Computed values

When Ca2Mg5Si8O22F2 in C2/m is calculated with r²SCAN, the 1D u_rms(Ca) at 298 K is 0.087 Å, the 1D u_rms(Mg) at 298 K is 0.072 Å, the 1D u_rms(Si) at 298 K is 0.063 Å, the 1D u_rms(O) at 298 K is 0.079 Å and the 1D u_rms(F) at 298 K is 0.084 Å.
When the nickel chromium selenide NiCr2Se4 in C2/m is calculated with r²SCAN, the 1D u_rms(Ni) at 298 K is 0.094 Å, the 1D u_rms(Cr) at 298 K is 0.079 Å and the 1D u_rms(Se) at 298 K is 0.079 Å.
When the strontium palladium phosphide SrPdP in P63/mmc is calculated with r²SCAN, the 1D u_rms(Sr) at 298 K is 0.095 Å, the 1D u_rms(Pd) at 298 K is 0.094 Å and the 1D u_rms(P) at 298 K is 0.099 Å.
We ran r²SCAN on Li2BeH4 in P21/c and found that its 1D u_rms(Li) at 298 K is 0.170 Å, its 1D u_rms(Be) at 298 K is 0.118 Å and its 1D u_rms(H) at 298 K is 0.183 Å.
We ran r2SCAN+U on Ba2La2NiTe2O12 in R-3 and found that its 1D u_rms(Ba) at 298 K is 0.088 Å, its 1D u_rms(La) at 298 K is 0.072 Å, its 1D u_rms(Ni) at 298 K is 0.069 Å, its 1D u_rms(Te) at 298 K is 0.058 Å and its 1D u_rms(O) at 298 K is 0.090 Å.
When In2S in P31m is calculated with r2SCAN+rVV10, the 1D u_rms(In) at 298 K is 0.155 Å and the 1D u_rms(S) at 298 K is 0.141 Å.
We ran r2SCAN+rVV10 on the strontium calcium bismuth oxide Sr2Ca2Bi2O in I4/mmm and found that its 1D u_rms(Sr) at 298 K is 0.103 Å, its 1D u_rms(Ca) at 298 K is 0.094 Å, its 1D u_rms(Bi) at 298 K is 0.091 Å and its 1D u_rms(O) at 298 K is 0.107 Å.
We ran r²SCAN on GaLaOS2 in Pbcm and found that its 1D u_rms(La) at 298 K is 0.087 Å, its 1D u_rms(Ga) at 298 K is 0.080 Å, its 1D u_rms(O) at 298 K is 0.083 Å and its 1D u_rms(S) at 298 K is 0.092 Å.
We ran r²SCAN on the tantalum sulfide Ta2S in Pbcm and found that its 1D u_rms(Ta) at 298 K is 0.060 Å and its 1D u_rms(S) at 298 K is 0.071 Å.
When pseudowollastonite (CaO3Si) in C2/c is calculated with r²SCAN, the 1D u_rms(Ca) at 298 K is 0.092 Å, the 1D u_rms(Si) at 298 K is 0.072 Å and the 1D u_rms(O) at 298 K is 0.101 Å.
When BLiO5U in P21/c is calculated with r²SCAN, the 1D u_rms(Li) at 298 K is 0.121 Å, the 1D u_rms(U) at 298 K is 0.075 Å, the 1D u_rms(B) at 298 K is 0.084 Å and the 1D u_rms(O) at 298 K is 0.107 Å.
We ran r²SCAN on the bismuth rhodium oxide BiRh3O6 in Cmmm and found that its 1D u_rms(Bi) at 298 K is 0.078 Å, its 1D u_rms(Rh) at 298 K is 0.054 Å and its 1D u_rms(O) at 298 K is 0.068 Å.